At the HSE06 hybrid DFT level, a neutral H interstitial in CsVF3 (Pm-3m) (30-atom cell) shows a theoretical largest gap near EF of 3.128 eV, a theoretical HOMO-LUMO energy gap ΔEHL of 3.128 eV, a net μ_spin per cell of 1 μ_B and a largest single-site spin moment (m_max) of 2.478 μ_B.

According to HSE06 hybrid DFT, Zn8SSe7 (P3m1) has a theoretical largest gap near EF of 2.411 eV and a theoretical HOMO-LUMO energy gap ΔEHL of 2.411 eV.

At the r2SCAN meta-GGA level, a neutral native O interstitial in SrHOI (P6_3mc) (simulation box of 32 atoms) shows a theoretical largest gap near EF of 2.693 eV and a theoretical HOMO-LUMO energy gap ΔEHL of 2.693 eV.

At the HSE06 hybrid DFT level, In14Ga2GeP15 (P1) shows a theoretical largest gap near EF of 0.876 eV and a theoretical HOMO-LUMO energy gap ΔEHL of 0.000 eV.

At the DFT-LDA level, Mg2SnSiP4 (I-4) shows a theoretical largest gap near EF of 1.574 eV and a theoretical HOMO-LUMO energy gap ΔEHL of 1.574 eV.

According to r2SCAN meta-GGA, Re substituting for Mg in MgC2 (P42/mnm) (1 in 16) has a theoretical largest gap near EF of 1.118 eV and a theoretical HOMO-LUMO energy gap ΔEHL of 1.118 eV.

According to GGA-PBEsol, Cd at the Ag position in LiAgAl2Se4 (I-4) (1 of 4 replaced) has a theoretical largest gap near EF of 1.728 eV and a theoretical HOMO-LUMO energy gap ΔEHL of 0.000 eV.

At the DD-PBE0 level, a neutral Ni vacancy defect in HNiOF (R3m) (simulation box of 28 atoms) shows a theoretical largest gap near EF of 3.507 eV, a theoretical HOMO-LUMO energy gap ΔEHL of 1.080 eV, a net μ_spin per cell of 10 μ_B and a largest single-site spin moment (m_max) of 1.689 μ_B.